Computed values

formula & symmetry & system & functional & remark & electron affinity χ [eV] \\
\hline
Fr2VOF5 & I4mm & (100) surface, 9.5 Å film & DFT-HSE06 & - & 4.05 \\
lithium niobate-type MgTiO3 & - & (11-20) surface, 5.1 Å film & vdW-DF3-opt1 & - & 3.43 \\
Sb2STe2 & - & two-dimensional crystal & DFT-PBEsol & doubtful & 4.57 \\
MgBeZn2Te4 & P3m1 & (11-20) surface, 10.6 Å film & DFT-HSE06 & - & 2.88 \\
ordered InTe0.5S0.5 & - & two-dimensional crystal & DFT-r2SCAN & doubtful & 4.66 \\
HfSnPtSe6 & - & two-dimensional crystal & MS1 & - & 4.78 \\
Na2LiRhH6 & Fm-3m & (110) surface, 5.1 Å film & DFT-PBEsol & - & 2.00 \\
CaO2 & Immm & (001) surface, 6.8 Å film & SCAN+rVV10 & - & 1.64 \\